Computed values

Rh8Cu in I4/mmm | r²SCAN | mean density of states in a window of roughly ±0.2 eV centred on E_F 1.634 states/eV per atom
Ta2WMn in Pmma | HSE | mean density of states in a window of roughly ±0.2 eV centred on E_F 0.473 states/eV per atom
(010) IrCu surface in C2/m, #12, thickness t = 8.0 Å | r²SCAN | mean density of states in a window of roughly ±0.2 eV centred on E_F 0.944 states/eV per atom
(11-20) CoAg3Cu2 surface in P3m1, #156, thickness t = 6.8 Å | GGA-PBEsol | mean density of states in a window of roughly ±0.2 eV centred on E_F 0.590 states/eV per atom | largest on-site spin moment 1.817 μ_B
TiWN2 in P3m1, #156 | r2SCAN+D3(BJ) | mean density of states in a window of roughly ±0.2 eV centred on E_F 0.600 states/eV per atom
(110) Ti4RhAg surface in P4/mmm, #123, thickness t = 8.5 Å | vdW-DF3-opt2 | mean density of states in a window of roughly ±0.2 eV centred on E_F 1.272 states/eV per atom
(001) YGeBi surface in Cmcm, #63, thickness t = 8.3 Å | r2SCAN+rVV10+SOC | mean density of states in a window of roughly ±0.2 eV centred on E_F 0.435 states/eV per atom
Ta4WC5 in C2/m, #12 | r²SCAN | mean density of states in a window of roughly ±0.2 eV centred on E_F 0.314 states/eV per atom
ScNbGe, (001) film, thickness ≈ 7 Å, indices referred to the ordered cell, As substituted for the outermost Sc | BLYP | mean density of states in a window of roughly ±0.2 eV centred on E_F 0.317 states/eV per atom
(110) ordered CoGa0.2Al0.8 surface in P4/mmm, #123, thickness t = 6.0 Å | DFT-LDA | mean density of states in a window of roughly ±0.2 eV centred on E_F 0.907 states/eV per atom
(100) Ti2ZnSn surface in I4/mmm, #139, thickness t = 6.0 Å | HSE | mean density of states in a window of roughly ±0.2 eV centred on E_F 0.636 states/eV per atom
(11-20) TiZnGa surface in P-6m2, #187, thickness t = 8.4 Å | GGA-PBEsol | mean density of states in a window of roughly ±0.2 eV centred on E_F 0.712 states/eV per atom
TiAuAl, (11-20) film, about 9 Å thick | GGA-PBEsol | mean density of states in a window of roughly ±0.2 eV centred on E_F 0.978 states/eV per atom
(11-20) Zr2CS MAX phase surface, thickness t = 6.8 Å | DFT-LDA | mean density of states in a window of roughly ±0.2 eV centred on E_F 0.557 states/eV per atom
(001) LaRhSi2 surface in Cmcm, #63, thickness t = 6.3 Å | GGA-PBEsol | mean density of states in a window of roughly ±0.2 eV centred on E_F 0.571 states/eV per atom
Mg2CuNiGe2, (010) film, ~12 Å thick ({001} of the parent tetragonal lattice), outermost Mg replaced by Zn | r²SCAN | mean density of states in a window of roughly ±0.2 eV centred on E_F 0.451 states/eV per atom